Within DFT-PBEsol, a (010) thin film of Sc7Rh2Se2 (thickness ≈ 14 Å, indices referred to the ordered cell, Ir substituted for the outermost Rh) is found to have a density of states within about 0.2 eV of the Fermi level of 0.948 states/eV per atom.

Within DFT-PBEsol, the (001) facet of monoclinic RuSeTe (space group #14) (12.3 Å thick) (remark: doubtful: this method may have relaxed the cell to another structure than the given one) is found to have an electron affinity of 4.44 eV.